{"formula": "SnGaCo2", "sg": "P4/mmm, #123", "case": "under an applied pressure of 3 GPa", "xc": "DFT-LDA", "total magnetic moment per atom [μB/atom]": 0.3}
{"formula": "MnTlOF3", "sg": "P21", "xc": "PBE+U", "total magnetic moment per atom [μB/atom]": 0.0}
{"formula": "Bi2Co3Te2", "sg": "C2/m, #12", "xc": "WC", "total magnetic moment per atom [μB/atom]": 0.2}
{"formula": "MnPTe3", "case": "sheet", "xc": "HSEsol", "total magnetic moment per atom [μB/atom]": 0.2}
{"formula": "Fe6HfGe6", "sg": "P6/mmm, #191", "xc": "DFT-LDA", "total magnetic moment per atom [μB/atom]": 0.6}
{"formula": "AlVS3", "sg": "R32, #155", "xc": "GGA-PBE", "total magnetic moment per atom [μB/atom]": 0.4}
{"formula": "MnAl2O4 spinel", "sg": "Fd-3m", "xc": "r²SCAN", "total magnetic moment per atom [μB/atom]": 0.0}
{"formula": "NiSrGeO4", "sg": "Pnma, #62", "xc": "PBE+U", "total magnetic moment per atom [μB/atom]": 0.0}
{"formula": "FeMnTe2", "sg": "P-3m1, #164", "xc": "DFT-LDA", "total magnetic moment per atom [μB/atom]": 1.2}
{"formula": "Ni6FeMn", "sg": "P4/mmm, #123", "xc": "GGA-PBE", "total magnetic moment per atom [μB/atom]": 1.2}
{"formula": "GaMnBO4", "sg": "Ccc2, #37", "xc": "r²SCAN", "total magnetic moment per atom [μB/atom]": 0.0}
{"formula": "Bi2Mn2Ba", "sg": "I4/mmm, #139", "case": "at the lattice parameters of BaMn2Sb2", "xc": "revTPSS", "total magnetic moment per atom [μB/atom]": 0.0}